DFT results

| formula | symmetry | method | remark | excess enthalpy over a mechanical mixture of P-3m1 KRhSe2 and P-3m1 KRhS2 [meV per atom] |
|---|---|---|---|---|
| monoclinic RhKSeS | C2/m, monoclinic | LAK | doubtful: it includes the strain energy of another functional's geometry | 11.75 |